We ran r2SCAN on the point defect Mnᵢ in cubic diamond (C) (charge state +1) and found that its nearest-neighbor Mn–C distance is 1.75 Å, its 2nd to 4th shortest Mn–C interatomic distance is 1.77 Å, its Mn–C distance (5th to 7th nearest C atoms) is 1.91 Å and its Mn–C distance (8th to 10th nearest C atoms) is 1.98 Å.
When Hf(HCl)NCl adsorbed on the Hf/N-terminated HfN(100) surface is calculated with rev-vdW-DF2 (remark: this method missed its lab check; the program warned about an electronic state), the E_form using solid Hf and HCl, NH₃ and H₂ gases as references is -2.86 eV.